Simulation summary

When the (211) surface of Hf4NiGa (P4/mcc) is calculated with the study of adsorption in HSE06 (starting from r²SCAN's structures), the HSE06 adsorption energy of CO is -3.745 eV.

We ran r2SCAN meta-GGA on a neutral silver vacancy in Ag2GeS3 (Cmc21, #36) and found that its vacancy-induced Δμ_tot is 0.00 μ_B.

When Ca3Cu12NiSn16O48 (Fmm2) is calculated with HSE06 hybrid DFT (remark: the magnetic order is undecided), the magnetic moment is 0.12 Bohr magnetons per atom.

We ran r2SCAN meta-GGA on a (111)-oriented SnZrO4 surface (P2/c, #13) (remark: about 0.4 eV less on a face of like energy) and found that its semilocal ionization energy is 7.67 eV and its electron affinity (semilocal DFT) is 3.52 eV.

When a (02-21)-oriented magnesium sulfite surface (R-3, #148) is calculated with r2SCAN meta-GGA, the surface formation energy is 0.51 J m-2.

When Bi7RuSb24S48 (Cm) is calculated with r²SCAN+rVV10, the bulk modulus B0 is 32 GPa.

When SnZn2SiAs4 (I-4, #82) is calculated with r²SCAN+rVV10, the magnetic moment is 0.00 Bohr magnetons per atom.

When V16Ni4Cu3CaO48 (C2, #5) is calculated with HSE06 hybrid DFT (remark: the magnetic order is undecided), the largest site-resolved magnetic moment is 1.72 μ_B, the magnetization is 0.13 T and the energy gain of the FM state over the most stable alternative spin configuration is 0.0 meV per magnetic atom.

When TiZr7Pb8O24 (Pm-3m, #221) is calculated with r²SCANh, the volumetric mass density is 8.08 g/cm3 and the decomposition energy ΔEd (compound minus competing phases) is 97 meV atom⁻¹.

When GaCrO3 (C2/c) is calculated with r²SCAN+U, the largest site-resolved magnetic moment is 2.44 μ_B, the magnetization is 0.00 T and the energy gain of the FM state over the most stable alternative spin configuration is -6 meV per magnetic atom.

We ran r2SCAN meta-GGA on Zn4CdTe5 (I-4, #82) and found that its high-frequency dielectric constant ε∞ (r2SCAN) is 7.80.

We ran r2SCAN meta-GGA on a neutral nitrogen vacancy in Ti5In2N3 (R-3m, #166) (N-rich chemical potentials) and found that its defect formation enthalpy ΔHf is 3.68 eV.

We ran PET-OMAD, anharmonic (SCPH), on a structure that the potential relaxed and DFT didn't on Ba2SiSe2S2 (P21/m) (temperature: 300) and found that its static ω_min in the supercell (SCPH, ML potential, T = 300 K) is 26 cm⁻¹, its static frequency of the softest cell-doubling mode at room temperature (SCPH, machine-learned potential) is 26 cm⁻¹, its lattice anharmonicity σ for thermal plus zero-point displacements at room temperature by SCPH with a machine-learning force field is 0.22, its vibrational free energy F_vib at room temperature (SCPH, ML potential) is -32.0 meV atom⁻¹, its minimum T with no imaginary phonon modes (SCPH + MLIP) is 0.0 K and its anharmonicity measure σ^A at room temperature without zero-point motion (SCPH, machine-learned potential) is 0.22.

When a neutral selenium vacancy in ScMgCsSe3 (Cmcm, #63) is calculated with HSE06 hybrid DFT, the vacancy-induced Δμ_tot is 0.00 μ_B.

We ran HSE06 hybrid DFT on Ca4As2S (I4/mmm) and found that its mean atomic volume is 28.4 Å³ per atom.

When NbCuAl2 (P4/mmm) is calculated with r2SCAN meta-GGA, the shear modulus G is 95 GPa and the elastic modulus (E) is 235 GPa.

We ran r²SCANh on Sn4Cd8Ge4SbP15 (P1, #1) and found that its theoretical electronic band gap Eg with SOC included is 1.35 eV, its volumetric mass density is 4.81 g/cm3 and its decomposition energy ΔEd (compound minus competing phases) is 17 meV atom⁻¹.

We ran r2SCAN meta-GGA on Mo8PbCa7O32 (I-4, #82) and found that its volumetric mass density is 4.63 g/cm3, its decomposition energy ΔEd (compound minus competing phases) is 4 meV atom⁻¹ and its atomisation energy per atom is 5.85 eV atom⁻¹.

When niobium gallium carbide MAX phase is calculated with DFT (PBEsol), the formation energy from the elements is -0.61 eV atom⁻¹.

We ran r²SCAN+rVV10 on a (100)-oriented ZrPbO4 surface (Cmmm, #65) and found that its electron affinity (semilocal DFT) is 6.16 eV and its semilocal ionization energy is 7.62 eV.

We ran r2SCAN meta-GGA on InAg7K24F48 (P-1, #2) (remark: the magnetic order is undecided) and found that its largest site-resolved magnetic moment is 0.96 μ_B, its magnetization is 0.05 T and its energy gain of the FM state over the most stable alternative spin configuration is -1 meV per magnetic atom.

When a (20-1)-oriented tricobalt tetraselenide surface (C2/m, #12) (slab: large) is calculated with r2SCAN meta-GGA, the DFT-r2SCAN adsorption energy of atomic oxygen is 2.172 eV.

When Ir3ReLu2 (P63/mmc, #194) is calculated with r2SCAN meta-GGA, the magnetic moment is 0.00 Bohr magnetons per atom.

We ran r2SCAN meta-GGA on La2Ni3Ge (P-6m2) and found that its volumetric mass density is 7.24 g/cm3, its decomposition energy ΔEd (compound minus competing phases) is 30 meV atom⁻¹, its atomisation energy per atom is 4.77 eV atom⁻¹ and its density of states at the Fermi level is 0.50 per eV per atom.